DFT results

Task: estimate the HSE06+D3 result for a nanosheet of trigonal CuI (No. 164) (N = 3 layers).
Answer: cleavage energy 0.2 J/m²

Q: What does PBEsol+D3 give for rhombohedral Al6GaAs6Sb (No. 160)?
A: The calculated maximum bandgap in the neighbourhood of the Fermi energy is 0.245 eV and the calculated highest occupied to lowest unoccupied eigenvalue gap is 0.245 eV.

Q: What does PBEsol give for the (100) face of orthorhombic AlGaNAs (No. 31) (6.9 Å slab)?
A: The surface energy per unit area is 0.8 J/m².

Task: estimate the PBEsol result for the (10-10) face of hexagonal MgS (No. 186) (6.9 Å slab).
Answer: surface energy per unit area 0.6 J/m²